DFT results

r2SCAN+U+rVV10 gives FeWBr3Cl3 (space group Pmma) a B0 of 15 GPa. r²SCAN gives BiOF (space group P213) a total magnetic moment per atom of 0.00 μ_B/atom. r²SCAN gives Ru2CrSi (space group Fm-3m) a V/N of 12.7 Å^3/atom. r2SCAN+rVV10 gives LaBiSbO6 (space group P21/c) a total magnetic moment per atom of 0.00 μ_B/atom. r2SCAN+rVV10 gives MgCoTe3 (space group P21) (remark: the magnetic order is undecided) a maximum magnetic moment on an individual atom of 1.25 μB, a μ_0M_s of 0.09 T, a modulus of the electron spin polarization P(EF) of 100 % and a ferromagnetic stabilization energy relative to the lowest competing magnetic order of 0.0 meV per magnetic atom. r2SCAN+rVV10 gives Mo3Te5 (space group R-3m) a V/N of 25.5 Å^3/atom. r²SCAN gives BaMnSc2S5 (space group Amm2) a ΔHf of -2.03 eV/atom. r²SCAN gives the (011) CaSn2O4 surface (space group Imma) (remark: may be polar) an E_surf of 0.99 J/m^2.